| crystal | case | method | remark | result |
|---|---|---|---|---|
| SiO2 on the polar faces of Al0.25Ga0.75N | model's 44 Ga atoms bonded to four N in the Al0.25Ga0.75N in a stack | PBEsol on HSE06 geometries | atoms' shifts narrowly missed their lab check; one small model of the interface | average initial-state gallium 2p core-level binding energy shift with respect to the mean line position within the Al0.25Ga0.75N 0.04 eV; lower end of the range of initial-state Ga 2p binding energy shifts from the average line inside the Al0.25Ga0.75N -0.27 eV; top of the range of initial-state Ga 2p core-level shifts referenced to the average line inside the Al0.25Ga0.75N 0.48 eV |
| amorphous SiO2 layer on beta-Ga2O3(001) | model's 32 Ga atoms bonded to four O in the β-Ga2O3 in a stack | PBEsol on HSE06 geometries | atoms' shifts narrowly missed their lab check; one small model of the interface | mean initial-state Ga 2p binding-energy shift (relative to the mean line inside the β-Ga2O3) 0.11 eV; lowest initial-state Ga 2p binding-energy shift (relative to the mean line inside the β-Ga2O3) -0.53 eV; highest initial-state Ga 2p binding-energy shift (relative to the mean line inside the β-Ga2O3) 0.81 eV |
| Al2SiO5/GaN(0001) interface | model's 60 Ga atoms bonded to four N in the GaN in a stack | PBEsol on HSE06 geometries | atoms' shifts narrowly missed their lab check; one small model of the interface | average initial-state gallium 2p core-level binding energy shift with respect to the mean line position within the GaN 0.01 eV; lower end of the range of initial-state Ga 2p binding energy shifts from the average line inside the GaN -0.27 eV; top of the range of initial-state Ga 2p core-level shifts referenced to the average line inside the GaN 0.39 eV |
| amorphous Al2O3 on β-Ga2O3(-201) | model's 26 Ga atoms bonded to four O in the β-Ga2O3 in a stack | PBEsol on HSE06 geometries | atoms' shifts narrowly missed their lab check; one small model of the interface; the glass has partly ordered | mean initial-state Ga 2p binding-energy shift (relative to the mean line inside the β-Ga2O3) 0.03 eV; lowest initial-state Ga 2p binding-energy shift (relative to the mean line inside the β-Ga2O3) -0.24 eV; highest initial-state Ga 2p binding-energy shift (relative to the mean line inside the β-Ga2O3) 0.25 eV |